First-principles data

ωB97X-D3(BJ) run on gaseous YCl2(NCO)⁻, doublet, anion of: dichloro(isocyanato)yttrium finished: zero point energy (ZPE) = 0.395 eV, minimum harmonic frequency ω_min = 37 1/cm, max. harmonic vib. freq. = 2300 1/cm
RPBE//rev-vdW-DF2 run on the reaction CHCCCHC* → CHCC* + CHC* on Si-terminated C49-TiSi2(021) (axes a < c < b) (remark: not checked against measurements; the surface itself rearranges) finished: surface reaction energy ΔE, each adsorbate in its own cell = 0.14 eV
r2SCAN on HSE06 geometries run on monoclinic hafnium dioxide (space group P2_1/c), complex formed by a Si-on-Hf substitution and a N interstitial (Si_Hf–N_i), charge 0, spin 1/2, about C1 symmetry, nucleus: O with 1 N at 1.33 Å and 2 Hf at 2.14 to 2.15 Å, 1.33 Å from the atom with the most spin (remark: this charge is never the stable one) finished: Voronoi atomic spin population ρ = 0.178 electrons
ωB97M-V//ωB97X-D3(BJ) run on gas-phase dissociation Mo(EtCp)(NO)⁺ → Mo(EtCp)⁺ (rearranged) + NO (remark: not checked against measurements; spin-contaminated) finished: dissociation energy at 0 K = 2.55 eV
TASK on r2SCAN geometries run on SiGe (space group F-43m) doped with 7.3×10²⁰ cm⁻³ Tl occupying 3.12% of the Ge sublattice, chemically ordered alloy, periodic neutral impurities, r2SCAN lattice of the undoped host, spin-orbit coupling neglected (remark: not checked against measurements) finished: rms hole–defect scattering matrix element of the dopant multiplied by supercell volume Ω, for q = 0.57 Å⁻¹ at 0.34 eV from the valence band maximum = 140 eV Å³
CCSD(T)//ωB97X-D3(BJ) run on the gas-phase dissociative ionization e⁻ + AlHEt2 → AlHEt⁺ + C2H5 + 2 e⁻ (remark: not checked against measurements) finished: thermodynamic threshold (T = 0 K) = 9.79 eV
r2SCAN+rVV10//rev-vdW-DF2 run on gaseous ReC5O5 in the saturated vapor over solid Re2(CO)10, molecular crystal in the C2/c structure, primitive cell of 2 formula units (remark: the same calculation in rev-vdW-DF2 missed its lab check on differences between like compounds; melting and decomposition are ignored) finished: molar fraction at a saturation vapour pressure of 1 Torr = 4.7e-10
ωB97M-V//ωB97X-D3(BJ) run on NbF2⁻ formation by electron attachment to gas-phase NbOF2 with loss of a neutral oxygen atom (remark: not checked against measurements) finished: thermodynamic threshold (T = 0 K) = 6.02 eV
r²SCAN run on wurtzite GaN (space group P63mc), Be on Ga's site next to O on N's site, charge 0, C3v symmetry, local vibrational mode: the highest of 4, 2-fold degenerate (remark: may lie within the host's longitudinal optical band) finished: harm. freq. = 755 1/cm, wavenumber ν̃ in the harmonic approximation from the smaller displacement set of the XC functional comparison = 757 1/cm
rev-vdW-DF2//r2SCAN+rVV10 run on bare (110) face of tungsten, pentakis(dimethylamido)tantalum adsorbed on a full inhibitor layer of aniline (bound by aniline → C6H6N* + ½ H2; 2.0 per nm²), less one molecule per cell,, surface cell area 1.48 nm² (remark: not checked against measurements) finished: molecular adsorption energy (negative if bound) = -1.03 eV
r²SCAN run on NiAl (nickel monoaluminide) (space group Pm-3m), freestanding 1.29-nm-thick (100)-oriented thin film, 9-atomic-layer slab, Al termination on both surfaces, ordered N overlayer adsorbed on the upper one at a coverage of 6.1 atoms/nm², 300 K, current ∥ [011] (remark: not checked against measurements) finished: Sharvin conductance per unit width with EF shifted by -0.2 eV = 14.2 G₀/nm, Sharvin conductance per unit width with EF shifted by -0.1 eV = 14.1 G₀/nm, Sharvin conductance per unit width with EF shifted by +0.1 eV = 14.4 G₀/nm, Sharvin conductance per unit width with EF shifted by +0.2 eV = 14.4 G₀/nm
HSE06 on r2SCAN geometries run on a-In–Ga–Zn–O with cation ratio In:Ga:Zn = 2:1:3, In atom (neighbours O at 2.15, 2.17, 2.20 and 2.23 Å; nearest metal Zn at 3.13 Å; 2.0 Å from the defect) with the most spin in its sphere at an O vacancy holding one H (charge 0; as H on metal; the missing O was bonded to 2 In and 2 Zn; nearest metals Zn at 1.9 Å, In at 2.0 Å, Zn at 2.0 Å, In at 2.5 Å and In at 3.5 Å) (remark: a learned potential made the glass; it may ionize in a larger cell; this form is never the stable one in HSE06) finished: s-like net spin within the atom's PAW radius = 0.190 electrons, p-orbital spin population in the atom's PAW sphere = 0.062 electrons, on-site d spin population (PAW sphere) = 0.006 electrons
rev-vdW-DF2//r2SCAN+rVV10 run on (101) surface of anatase TiO2, initially clean, following adsorption of 2.6 HF nm⁻², 1.16 nm² supercell finished: vacuum-level shift ΔE_vac from the unmodified surface, with the slab-interior potential as reference = 0.04 eV
harmonic transition-state theory on optB88-vdW//rev-vdW-DF2 run on loss of one Cl ligand (Al(Me-amd)Cl2* → Al(Me-amd)Cl* + Cl*) on the Al/Ir-terminated IrAl(110) slab, Me-amd: N,N'-dimethylacetamidinate (remark: the same calculation in rev-vdW-DF2 missed its lab check on barriers) finished: 200 °C forward rate constant, log10(k/s⁻¹) = 9.6, 300 °C forward rate constant, log10(k/s⁻¹) = 10.3, 400 °C forward rate constant, log10(k/s⁻¹) = 10.8, log₁₀(k_−1/s⁻¹), reverse step, per site with θ = 1 for each reacting adsorbate, T = 300 °C = 11.6, log10 of the reactive sticking coefficient at 300 °C = 0.0
LAK on r2SCAN geometries run on indium gallium oxide (amorphous, 1 In per 1 Ga), O atom (bonded to 2 In and 1 Ga at 1.84 to 2.14 Å) (the higher in coupling of 2 such), quenched, defect-free, sample ID 2 (remark: such values missed their lab check; a learned potential made the glass) finished: nuclear quadrupole coupling constant C_Q of ¹⁷O = 4.35 MHz
r2SCAN on r2SCAN+rVV10 geometries run on hydroxylated (0001) surface of α-Al2O3 with a bridging OH density of 15.3 nm⁻², Ta atom (bonded to 5 Cl, and to O of the surface) of intact adsorbed TaCl5, surface concentration Γ = 0.73 nm⁻² (remark: a bond of the surface opens; less sure, as electrons probably drifted into a level that the hole pulls down) finished: net Bader charge of the core-ionized tantalum atom, core-hole charge included = 2.32 e, Bader electrons gained by the adsorbate upon core-hole creation (overestimates the charge transfer) = 0.38
r2SCAN+rVV10 run on single Sn atom on free-standing monolayer 1H-MoTe2 with one Te of the top layer substituted by O (remark: not checked against measurements; from below, a trap on the path costs more to leave; assumes that the spin changes freely) finished: top-to-bottom penetration barrier (Eb) from the as-landed adsorbed state = 2.45 eV, permeation barrier through the sheet from the lower side, relative to the adsorption site where the atom lands = 2.01 eV
PBEsol + defect scattering theory run on Ta (tantalum metal) (space group Im-3m), Zr on a lattice site (Zr_Ta) (remark: spin-orbit coupling would change it) finished: Δρ0/c in the dilute limit = 0.887 μΩ cm per at.%
TASK run on O-vacancy defect near the interface of an amorphous Al2O3 film on amorphous InGa3Zn2O8, 5.2 Å into the a-Al2O3 from interface 1 (remark: one site in one model; one charge is only metastable; the same calculation in HSE06 missed its lab check) finished: defect level (+1/0) above EV of a-InGa3Zn2O8 = 3.14 eV
HSE06 on r2SCAN geometries run on amorphous InGaZnO4 cooled from the melt at 3 K/ps, Zn atom (bonded to 4 O; to 5 O without the defect; 3.12 Å from the defect) at interstitial H (charge -1; as a hydroxyl; nearest metals Ga at 2.6 Å, Ga at 2.6 Å, Zn at 3.1 Å, Zn at 3.1 Å and Zn at 3.2 Å) (remark: such values missed their lab check; a learned potential made the glass; metals trap two of the electrons, and in HSE06 such forms are almost never as stable as charge +1; includes a lasting rearrangement of the glass; the sign means little, as η is near 1) finished: ⁶⁷Zn quadrupole coupling constant (C_Q) = -30.2 MHz
r²SCAN run on amorphous In-Ga-Zn oxide (In:Ga:Zn = 1:4:1), O atom (neighbours Ga at 1.88 Å (which has 5 O), Ga at 1.89 Å (4 O), Ga at 1.90 Å (3 O); 2.93 Å from the defect) at an O vacancy (charge +1; the missing O was bonded to 1 In and 2 Ga; nearest metals Ga at 1.8 Å, Ga at 2.0 Å, In at 3.1 Å, Ga at 3.2 Å and Zn at 3.3 Å) (remark: a learned potential made the glass; this form is never the stable one in HSE06) finished: s-like net spin within the atom's PAW radius = 0.007 electrons, p-orbital spin population in the atom's PAW sphere = 0.038 electrons
rev-vdW-DF2 run on MoO(PhEt) adsorbed on Mo(321), PhEt: ethylbenzene (remark: this method missed its lab check) finished: formation energy relative to Mo(s), CH4(g), H2O(g) and H2(g) = 3.34 eV
r²SCAN run on indium gallium oxide (amorphous, 3 In per 1 Ga), O atom (bonded to 3 In; 3.92 Å from the defect) at an O vacancy (charge 0; the missing O was bonded to 4 In; nearest metals In at 1.9 Å, In at 2.1 Å, In at 2.3 Å, In at 3.0 Å and Ga at 3.2 Å) (remark: such values missed their lab check; a learned potential made the glass; it may ionize in a larger cell) finished: nuclear quadrupole coupling constant C_Q of ¹⁷O = 3.88 MHz, η (EFG) = 0.41
HSE06 on r2SCAN geometries run on amorphous In-Ga-Zn oxide (In:Ga:Zn = 1:2:1), Zn atom (bonded to 4 O; to 5 O without the defect; 2.24 Å from the defect) at an O vacancy (charge +2; the missing O was bonded to 2 Ga and 1 Zn; nearest metals Zn at 2.2 Å, Ga at 2.3 Å, Ga at 2.3 Å, Ga at 3.0 Å and Ga at 3.2 Å) (remark: such values missed their lab check; a learned potential made the glass) finished: ⁶⁷Zn quadrupole coupling constant (C_Q) = 28.6 MHz